First-principles data

## a-SiOC with 9% C and no H, with a single Ge interstitial, charge 0, mean over cells' lowest sites
DFT (r2SCAN) results
remark: not checked against measurements; the glass is a bond-switching model
E_sol vs. bulk Ge: 1.52 eV
solution energy referenced to the isolated Ge atom: -2.36 eV

## reaction Ru(EtCp)2* → Ru(cyclo[C(CHCH3)CHCHCHCH])(EtCp)* + H* on Al-terminated RuAl(100) precovered with 2.5 CH3 per nm², 1.61 nm² cell
optB88-vdW//rev-vdW-DF2 results
remark: the same calculation in rev-vdW-DF2 missed its lab check on clean surfaces' barriers; any barrier to entering the layer is left out
transition-state energy referenced to the vapour-phase reactant: 0.15 eV

## BN in F-43m, Mg on B's site next to a vacancy of N, charge +1, spin 1/2, about C3v symmetry, nucleus: Mg with 3 N at 1.91 Å, part of the defect, 2.48 Å from the atom with the most spin
hybrid DFT (HSE06) results
magnesium-25 quadrupole coupling constant eQV_zz/h: 4.67 MHz
EFG asymmetry parameter η: 0.00
atomic spin population (Voronoi partitioning): 0.165 electrons
net s-electron spin within the atom's projector augmented-wave sphere: 0.021 electrons
PAW-sphere p spin population of the atom: 0.030 electrons
d contribution to the site's PAW-sphere spin magnetisation: 0.003 electrons

## a-GaZnO (Ga:Zn = 1:1), O atom (bonded to 1 Ga and 3 Zn; 3.00 Å from the defect) at an O vacancy (charge 0; the missing O was bonded to 2 Ga and 1 Zn; nearest metals Ga at 1.2 Å, Ga at 1.7 Å, Zn at 2.7 Å, Ga at 3.1 Å and Zn at 3.3 Å)
LAK on r2SCAN geometries results
remark: such values missed their lab check; a learned potential made the glass
electric quadrupole coupling constant C_Q of the O-17 nucleus: 2.74 MHz

## H-terminated GaN(0001̄), neutral As atom on N's site, H on three top atoms in four, 1.05 nm² cell
r2SCAN+rVV10 results
mean length of the As atom's bonds to the host (in the top atomic layer (a covered site)): 2.35 Å
d̄(As–host), top layer, threefold site: 2.37 Å
average As–host bond length for As in the third atomic layer: 2.29 Å
mean As-host bond length in the fourth subsurface layer: 2.26 Å

## gas-phase Cu(Me-amd) + O -> Cu(CH₃NC(CH₃)NCH₂) + OH, Me-amd: N,N'-dimethylacetamidinate
transition-state theory with Eckart tunneling on ωB97M-V//ωB97X-D3(BJ) results
remark: not checked against measurements; in ωB97M-V at 300 °C it's limited by collisions, so only an upper bound; overstated, as the saddle lies below the reactants; the pair may be trapped as a complex
log10 of the reaction efficiency k/k_coll at 100 °C in the high-pressure limit: 0.0
log10 of the reaction efficiency k/k_coll at 200 °C in the high-pressure limit: 0.0
log10 of the reaction efficiency k/k_coll at 300 °C in the high-pressure limit: 0.0
log10 of the reaction efficiency k/k_coll at 400 °C in the high-pressure limit: 0.0

## P-substituted CdTe (F-43m, 3.12% P occupancy on the Te site, 4.5×10²⁰ cm⁻³), periodic array of neutral dopants, at the undoped r2SCAN+rVV10 lattice, no spin-orbit coupling
DFT (r2SCAN) results
remark: not checked against measurements
free-hole count per dopant: 1

## single Nb-for-Pd substitution in the uppermost atomic plane of Pd(111)
RPBE on rescaled rev-vdW-DF2 geometries results
remark: the same calculation in rev-vdW-DF2 missed its lab check on pure metals
energy to replace one palladium atom with niobium using the elemental solids as reservoirs: -1.92 eV
segregation energy ΔE_seg referenced to a like site 4.5 Å beneath the surface (negative values favour this site): 0.83 eV